First-principles data

Calculations on AuZn [P63/mmc] with PBEsol+D3(BJ) (remark: doubtful: it includes the strain energy of another functional's geometry) yield a formation energy of 0.00 eV per atom. When AuZn (Pm-3m) is measured, the formation enthalpy is -46.1 kJ/mol (298 K). With DFT-PBEsol, we obtain for hafnium tantalum silicide (HfTa2Si6) [C222, orthorhombic] a formation energy of -0.59 eV per atom.